According to DFT-HSE06, O interstitial in amorphous InGaZnO4 (at a site where it rests at charge 0 as a peroxide ion, with O bonded to Ga at 1.91 Å, In at 2.63 Å, and O bonded to In at 2.17 Å, In at 2.24 Å) (remark: a learned potential made the glass; not checked against measurements, and a related check on crystals missed; the RPA puts such levels lower in energy; one site in one model; includes a lasting rearrangement of the glass) has an Ec − ε(0/2-) of 1.04 eV.